Calculated properties

| Crystal | Symmetry | Case | Theory | Density of states within about 0.4 eV of the Fermi level [states/eV per atom] | Spin polarisation near the Fermi level [%] | Largest spin moment on one atom [μB] |
|---|---|---|---|---|---|---|
| Co2Fe2NiPt | #183 | periodic 1/1 multilayer | r²SCAN-L | 0.828 | -36.86 | 2.516 |